Simulation summary

*CHCCCHCHO → *CHCCCHCO + *H over Ir(100) was studied in r2SCAN+rVV10//rev-vdW-DF2 (remark: the same calculation in rev-vdW-DF2 missed its lab check), where its barrier height from the adsorbed reactant to the transition state equals 0.70 eV.